Compound	Space group	System	Theory	Result
PtB	Cmcm	same cell size and shape as NiB	HSE06	lowest ω_opt(Γ) (< 0 if imaginary) 188.8 cm-1
CuAsSe	P-3m1	-	GGA-PBEsol	lowest ω_opt(Γ) (< 0 if imaginary) 49.05 cm-1; basal-plane resistivity due to electron-phonon scattering at 300 K 43.29 μΩ cm; phonon contribution to the c-axis resistivity at 300 K 60.76 μΩ cm; electron-phonon coupling strength λ 0.479; electronic MFP λe (T = 300 K) 5.290 nm